DFT results

Calculations on a Ga atom (bonded to 4 O; 3.78 Å from the defect) at an O vacancy (charge 0; the missing O was bonded to 1 In and 2 Ga; nearest metals Ga at 1.5 Å, In at 1.8 Å, Ga at 2.3 Å, Ga at 3.2 Å and Ga at 3.4 Å) in amorphous In-Ga-O with In:Ga = 1:5 with LAK on r²SCAN geometries (remark: such values missed their lab check; a learned potential made the glass) yield a quadrupole coupling C_Q of ⁷¹Ga of -21.3 MHz.
With HSE06 hybrid DFT, we obtain for an Al–Cu defect pair (Al_{Si}–Cuᵢ) in quartz (SiO₂) (space group P3₂21, No. 154) (lowest-energy configuration for each charge state) (remark: the supercell may bias an open shell's anisotropy; not checked against measurements) a lowest principal value of the elastic dipole (positive if it expands the crystal) (charge +1, Fermi level at the valence band top) of -1.7 eV, a middle principal value of the elastic dipole (positive if it expands the crystal) (charge +1, Fermi level at the valence band top) of 2.5 eV and a highest principal value of the elastic dipole (positive if it expands the crystal) (charge +1, Fermi level at the valence band top) of 6.7 eV.
Calculations on Ga on Al's site next to Li on Al's site in wurtzite AlN (space group P63mc) (charge 0, spin 1, about Cs symmetry) with PBEsol on HSE06 geometries yield a net spin on all the Al atoms of 0.04 electrons, a net spin on all the Ga atoms of 0.00 electrons, a net spin on all the Li atoms of 0.06 electrons and a net spin on all the N atoms of 1.91 electrons.
With HSE06 hybrid DFT, we obtain for Au on Si's site in zinc-blende SiGe (space group F-43m) (an ordered alloy, charge +1, spin 1, about C1 symmetry, nucleus: Ge with 3 Si at 2.38 to 2.41 Å and 1 Au at 2.49 Å, 2.49 Å from the atom with the most spin) (remark: the ground state is unsure; the isotropic part lacks core polarization) an isotropic ⁷³Ge hyperfine coupling a of -15.6 MHz and an axial ⁷³Ge hyperfine coupling b (A∥ = a + 2b) of -6.37 MHz.
With HSE06 on r²SCAN+rVV10 geometries, we obtain for polar orthorhombic (Pca21) ZrO2 with Be on 3.12% of the cation sites and compensating vacancies on 1.56% of the O sites ((111) film at +2% biaxial strain, one quasi-random Zr31BeO63 cell, uniform polarization reversal with the polar and spacer layers swapping roles) (remark: not checked against measurements) a switching barrier of 26.1 meV per formula unit.
Calculations on a surface Al atom (bonded to 2 Al, and to 2 C and 2 Co of the adsorbate; 1.8 Å above the adsorbate-free surface's top heavy atom) beside reacted dicobalt hexacarbonyl tert-butylacetylene (rearranged) on clean Al(111) (adsorbed at a surface density of 0.91 × 10¹⁴ per cm²) with r²SCAN ΔSCF on r²SCAN+rVV10 geometries (remark: its lab check passed, but had no case like this; other products may be lower) yield a core-level Al 2p3/2 binding energy (from the Fermi level, calibrated to one measured line) of 72.95 eV, a core-level Al 2p3/2 binding-energy shift (relative to the substrate's own line) of 0.30 eV, an initial-state part of the Al 2p3/2 shift (relative to the substrate's own line) of 0.14 eV and a final-state (screening) part of the Al 2p3/2 shift (relative to the substrate's own line) of 0.16 eV.
With HISS + transition-state theory with r²SCAN prefactors, we obtain for hydrogen interstitial defect in amorphous In-Ga-Zn oxide of metal composition In:Ga:Zn = 10:1:1 (averaged across sites) (remark: a learned potential made the glass; not checked against measurements) a log10 of the lowest-barrier hop's rate per second (charge +1, the proton moves to another O, at 100 °C) of 3.2.
Calculations on the reaction Ta((CH3)3CN)* → Ta* + (CH3)3CN* on Al-terminated Al3Ta(110) precovered with 17.2 Al per nm² (1.4 nm² cell) with harmonic transition-state theory on rev-vdW-DF2 (remark: this method missed its lab check on clean surfaces' barriers; the surface itself rearranges; the layer rearranges into a higher form than its reference, and a lower one may exist; an adsorbed state may be short-lived; the barrier may be far too high, as the path may not begin at the reactant's lowest pose; a lower path, on which other bonds change too, may exist; only an estimate, as no saddle converged) yield a log10 of the forward rate constant in s⁻¹ (200 °C) of -13.3, a log10 of the forward rate constant in s⁻¹ (300 °C) of -8.5 and a log10 of the forward rate constant in s⁻¹ (400 °C) of -5.2.
With r²SCAN+rVV10, we obtain for the reaction BH2* + H* → BH* + H2(g) (elimination from an adsorbed fragment; the group's H leaves with the other site's H, and its B atom bonds to that site) at two bonded surface atoms (Ge-BH2 and Ge-H) on otherwise H-terminated Ge(110) (A = 1.36 nm² per surface cell) (remark: other bonds change too) a length of the new B-Ge bond in the product of 2.02 Å.
With HSE06 hybrid DFT, we obtain for a Mn–Sc defect pair (MnGa–ScGa) in α-GaN (charge 0, spin 2, about Cs symmetry, nucleus: N with 3 Ga at 1.95 Å and 1 Mn at 2.04 Å, 2.04 Å from the atom with the most spin) a net p spin on the atom (in its PAW sphere) of 0.029 electrons.
With TASK on r²SCAN+rVV10 geometries, we obtain for 2H-WS₂ (space group P63/mmc) doped with 2.3×10²¹ cm⁻³ chlorine occupying 6.25% of the sulfur sites (bulk layered crystal, periodic neutral dopants, undoped r2SCAN+rVV10 lattice, site symmetry 3m, no SOC) (remark: not checked against measurements) a theoretical band gap of the undoped host of 1.374 eV.
With HSE06 hybrid DFT, we obtain for Ir incorporated on the Al sublattice (IrAl) in Y₃Al₅O₁₂ garnet (at the 16a Wyckoff position, CN = 6 (O), d_avg = 1.92 Å, Δμ_i = 0 for all exchanged species, referenced to the pure elements) (remark: a hybrid suits this metal reservoir poorly; not checked against measurements) a formation energy with Fermi level in mid gap of 6.79 eV, a most stable charge with Fermi level in mid gap of 0.00 e, a formation energy with Fermi level at valence band top (charge +3) of 2.44 eV, a formation energy with Fermi level at valence band top (charge +2) of 2.79 eV, a formation energy with Fermi level at valence band top (charge +1) of 4.18 eV and a formation energy with Fermi level at valence band top (charge 0) of 6.79 eV.
Calculations on the band of the antisymmetric C-H stretch of CH3 bonded to three Mo (one mode per cell) at the reacting site after the step OMe* → O* + CH3* (earlier: OMe is adsorbed alone) on clean Mo(110) (in-plane cell area of 1.1 nm²) with r²SCAN+rVV10 (remark: the product may have lower forms) yield a mean length of the stretching bonds of 1.126 Å and a Cartesian force constant between the bond's two atoms (along the bond) of 22.5 eV/Å².
With HSE06 band edges on the r²SCAN+rVV10 line-up, we obtain for a shorted capacitor of tetragonal (P4mm) PbZr0.5Ti0.5O3 (001) between Ir-ended IrAl(001) electrodes (16 cation planes thick, ending in (Zr,Ti)O2 below and PbO above, ordered alloy, CsCl-type IrAl strained to fit the film, abrupt single-domain model, polarized toward the top interface) (remark: this method missed its lab check; the electrode is strained by up to 5.7%; sensitive to the k-mesh) an electron barrier (interface that the polarization points away from) of 1.57 eV, an electron barrier (interface that the polarization points toward) of 1.49 eV, a hole barrier (interface that the polarization points away from) of 1.96 eV and a hole barrier (interface that the polarization points toward) of 2.04 eV.
Calculations on the gas-phase dissociative ionization e⁻ + TeH(NEt2) → Te(NEt2)⁺ + H + 2 e⁻ with ωB97M-V//ωB97X-D3(BJ) (remark: not checked against measurements; a ground state's spin is unsure; spin-contaminated) yield a thermochemical threshold energy at 0 K of 9.82 eV.
Calculations on a Ga atom (bonded to 5 O at 1.90 to 2.07 Å) in amorphous In-Ga-O with In:Ga = 3:1 (quenched, defect-free, sample ID 8) with r²SCAN with semicore states (remark: such values missed their lab check; a learned potential made the glass) yield a quadrupole coupling C_Q of ⁷¹Ga of -13.6 MHz.